DFT results

## Sr2La3Sb3O14 (R-3m, No. 166), spin-unpolarized
r2SCAN results
density: 6.16 g/cm³
cohesive energy: 5.57 eV/atom

## Cs4BaSr3Sb3AsO12 (P3)
r2SCAN results
density: 4.89 g/cm³
energy above competing phases: -3 meV/atom
cohesive energy: 4.44 eV/atom

## Rb2Mo2O7 (Cmce, No. 64)
r2SCAN results
density: 3.85 g/cm³
cohesive energy: 5.19 eV/atom

## Li2MgSi4Se2S2 (P-3m1, No. 164)
r2SCAN+rVV10 results
density: 2.80 g/cm³
energy above competing phases: 84 meV/atom
cohesive energy: 4.08 eV/atom

## HfO2 (Pbca, No. 61)
r2SCAN results
density: 10.09 g/cm³
energy above competing phases: 10 meV/atom
cohesive energy: 7.81 eV/atom
experimental value: HfO2 (phase not stated): density = 10.2 g/cm³, cohesive energy = 7.815 eV per atom (heats of formation)

## MoGe2 (P6_222, No. 180)
r2SCAN results
density: 8.88 g/cm³
energy above competing phases: 93 meV/atom
cohesive energy: 4.51 eV/atom
experimental value: MoGe2 (β, MoSi2 type, I4/mmm): density = 8.91 g/cm³ (calculated from X-ray cell)

## YZrAl6 (P4/mmm, No. 123)
r2SCAN results
density: 3.95 g/cm³
energy above competing phases: 27 meV/atom
cohesive energy: 4.40 eV/atom
states at Fermi level: 0.28 per eV per atom

## LiNi2O4 (P4332)
r2SCAN+U results
density: 4.82 g/cm³
energy above competing phases: -11 meV/atom

## Ac2Ge2O7 (P-1)
r2SCAN results
density: 6.93 g/cm³
energy above competing phases: -17 meV/atom
cohesive energy: 5.97 eV/atom

## Y2InN3 (Immm, No. 71)
r2SCAN results
density: 6.61 g/cm³
energy above competing phases: 72 meV/atom
cohesive energy: 5.44 eV/atom

## Na2In3Ge3 (P6_3cm, No. 185)
r2SCAN results
density: 5.19 g/cm³
energy above competing phases: 47 meV/atom
cohesive energy: 2.75 eV/atom
states at Fermi level: 0.29 per eV per atom

## Sc2TcAl (Fm-3m)
r2SCAN results
density: 4.96 g/cm³
energy above competing phases: 33 meV/atom
cohesive energy: 4.87 eV/atom
states at Fermi level: 0.49 per eV per atom

## InGaS2 (R3m)
r2SCAN+rVV10 results
density: 4.33 g/cm³
energy above competing phases: 44 meV/atom
cohesive energy: 3.65 eV/atom

## Ga3Ir4As3S6 (R3, No. 146)
r2SCAN results
density: 7.96 g/cm³
cohesive energy: 4.49 eV/atom

## LiCuO2 (Fd-3m, No. 227)
r2SCAN+U+rVV10 results
density: 5.03 g/cm³
energy above competing phases: 7 meV/atom

## Na14Cu7Ti5Sn2O28 (P2/m)
r2SCAN+U results
density: 4.55 g/cm³
energy above competing phases: 36 meV/atom